Task: estimate the ωB97M-V//ωB97X-D3(BJ) result for the production of GeH3⁻ plus AlCl2 by dissociative attachment of a free electron to vapor-phase Al(GeH3)Cl2 (remark: not checked against measurements).
Answer: E_th (thermochemical, 0 K) 1.34 eV

Task: estimate the scalar-relativistic CCSD(T) result for a single gas-phase pair of neutral Cl and Ag atoms (lowest state found, impact parameter b = 0, vs. E_cm) (remark: not checked against measurements).
Answer: r_min(E = 1 eV) 1.735 Å, r_min(E = 3 eV) 1.660 Å, r_min(E = 10 eV) 1.501 Å, r_min(E = 30 eV) 1.286 Å, r_min(E = 100 eV) 1.021 Å and r_min(E = 300 eV) 0.800 Å

Task: estimate the HSE06-D3(BJ)//r²SCAN+rVV10 with a CCSD(T) cluster correction result for the etch step (*O)3Si(CF3) + H2O(g) → (*O)2Si(CF3)(OH) + *OH (H2O breaking the Si-O back bond) on α-cristobalite SiO2(101) surface with 4.9 single silanols/nm² (1.63 nm² surface cell) (remark: r2SCAN+rVV10 missed its lab check on barriers; a higher saddle may lie on the way).
Answer: activation barrier relative to the adsorbed reactants 1.66 eV, ΔE_TS vs. isolated reactants 1.14 eV and reverse activation energy 1.04 eV

Q: What does DFT-PBEsol give for HfO2 (Pca2₁) doped with Ti at 25% of the cation sublattice (fully relaxed, one Hf24Ti8O64 SQS, uniform switching through the tetragonal P4_2/nmc structure) (remark: not checked against measurements; the tetragonal structure is no minimum here, so the path may pass by others)?
A: The switching barrier E_b is 50.2 meV per formula unit, the total energy change on polarization reversal with the dopant configuration frozen is -7.1 meV per formula unit and the half of the polarisation reversal 2P_s along the c-axis is 54.5 μC/cm².

Q: What does scalar-relativistic LDA give for an isolated pair of neutral O and Cs atoms (lowest electronic state found, relative to the separate atoms) (remark: not checked against measurements)?
A: The two-body interaction energy at 0.5 Å separation is 861.2 eV, the two-body interaction energy at 0.6 Å separation is 490.9 eV, the two-body interaction energy at 0.7 Å separation is 298.4 eV, the two-body interaction energy at 0.8 Å separation is 186.4 eV, the two-body interaction energy at 0.9 Å separation is 114.3 eV and the two-body interaction energy at 1 Å separation is 68.01 eV.

Q: What does HSE06 (relaxed in HSE06) + transition-state theory with r²SCAN prefactors give for a-In-Ga-Zn-O (In:Ga:Zn = 1:4:1) containing an H_i defect (sample mean) (remark: a learned potential made the glass; the activation energy is too high, to judge by measurements)?
A: The activation energy E_a for diffusion of the defect with charge +1 between 100 and 400 °C is 1.39 eV.

Q: What does r²SCAN+rVV10 give for a free-standing (100) film of 8 cation layers cut from rock salt (Fm-3m) MgO (2×2 cell, with 5 H2O taken up on each face per 35 Å² cell) (remark: not checked against measurements)?
A: The avg. cation Bader charge, cation layer no. 1 from surface, avg. of both faces is 1.68 e, the avg. cation Bader charge, cation layer no. 2 from surface, avg. of both faces is 1.67 e, the avg. cation Bader charge, cation layer no. 3 from surface, avg. of both faces is 1.67 e and the avg. cation Bader charge, cation layer no. 4 from surface, avg. of both faces is 1.67 e.

Q: What does r²SCAN on r²SCAN+rVV10 geometries give for Y substituting for Hf paired with an O vacancy at the 180° domain wall on (010) in polar orthorhombic (Pca2₁) HfO2 (tetragonal mode preserved across the wall, polar layers in registry, q = +1, defect pair at (0, 0, 0) and (-0.25, -0.25, -0.25) in the nonpolar parent cell, 3-fold coordinated O site, one pair per 53 Å² of wall) (remark: not checked against measurements; uncorrected for its images' field, which can attract the wall; the defect changes its form as the wall passes)?
A: The magnitude of the energy change of the defect from one domain to the other is 0.053 eV.

Q: What does RPBE//rev-vdW-DF2 give for Br atom transfer from adsorbed SiBrI2 to the Si-terminated (112) surface of tetragonal WSi2, leaving SiI2* (remark: the saddle has no imaginary mode on a rigid slab)?
A: The energy barrier for the surface reaction from the adsorbed initial state is 0.10 eV.

Task: estimate the rev-vdW-DF2 result for I atom transfer from adsorbed AlHI to the Al-terminated Al3Ti(110) surface, leaving AlH* (remark: this method missed its lab check; the top lies below the separated reactants or products).
Answer: energy barrier for the surface reaction from the adsorbed initial state 0.10 eV

Q: What does DFT (LDA) give for boron and lutetium co-doped zinc blende AlN, 8.33 at.% B and 8.33 at.% Lu on the cation sublattice (stress-free, Al40B4Lu4N48 SQS supercell, one configuration) (remark: not checked against measurements)?
A: The a-axis lattice parameter is 4.340 Å.

Task: estimate the DFT-PBEsol result for polar orthorhombic (Pca21) ZrO2 with uncompensated vacancies on 3.12% of the O sites (stress-free, Zr32O62 cell, single domain, axis 1 the long one and 3 along the polarization as counted from fluorite) (remark: not checked against measurements).
Answer: elastic constant C11 361 GPa, elastic constant C22 357 GPa, elastic constant C33 324 GPa, elastic constant C23 117 GPa, elastic constant C13 111 GPa and elastic constant C12 148 GPa

Task: estimate the PBEsol (partly with r²SCAN force constants) + T-matrix and Boltzmann transport result for an interstitial C atom in zinc blende boron phosphide [F-43m] (charge state +1, 1 unpaired electron, free-carrier scattering neglected, defect concentration 1 × 10²⁰ cm⁻³) (remark: the same calculation in r2SCAN missed its lab check on dopants that give free carriers; leaves out scattering by the defect's spin or reorientation; from a small supercell, whose images affect the defect strongly).
Answer: average phonon-defect scattering rate at 1.5 THz 0.21 ns⁻¹, average phonon-defect scattering rate at 2 THz 0.74 ns⁻¹, average phonon-defect scattering rate at 3 THz 5.5 ns⁻¹, average phonon-defect scattering rate at 4 THz 35 ns⁻¹, average phonon-defect scattering rate at 6 THz 150 ns⁻¹ and average phonon-defect scattering rate at 8 THz 110 ns⁻¹

Q: What does DFT-r2SCAN give for TaN (tantalum nitride) [P-6m2] (WC-type phase, hydrostatically compressed to 4 GPa, then stretched along [0001], other stresses kept at their preload values, stress and strain measured from the preloaded state) (remark: past the first instability in r2SCAN)?
A: The transverse strain ε_⊥ orthogonal to [2-1-10] and the load under an applied tensile strain of 17.5% is -1.8 %, the transverse strain ε_⊥ orthogonal to [2-1-10] and the load under an applied tensile strain of 20% is -1.9 %, the transverse strain ε_⊥ orthogonal to [2-1-10] and the load under an applied tensile strain of 22.5% is -2.0 %, the transverse strain ε_⊥ orthogonal to [2-1-10] and the load under an applied tensile strain of 25% is -2.1 %, the transverse strain ε_⊥ orthogonal to [2-1-10] and the load under an applied tensile strain of 27.5% is -2.1 % and the transverse strain ε_⊥ orthogonal to [2-1-10] and the load under an applied tensile strain of 30% is -2.1 %.

Q: What does B2GP-PLYP-D3(BJ)//ωB97X-D3(BJ) give for dissociative ionization of gas-phase MoO2HCl by electron impact to give MoO2Cl⁺ + H + 2e⁻ (remark: not checked against measurements)?
A: The E_th (thermochemical, 0 K) is 12.05 eV.

Task: estimate the PBEsol (partly with r²SCAN force constants) + T-matrix and Boltzmann transport result for C incorporated on the O sublattice in monoclinic gallium oxide (3-coordinated O site next to two Ga_tet, uncharged, C off-site in the optimized geometry, orientational average) (remark: the same calculation in r2SCAN missed its lab check).
Answer: defect concentration at which κ_latt(300 K) is 10% below its defect-free value 8.5e+19 per cm³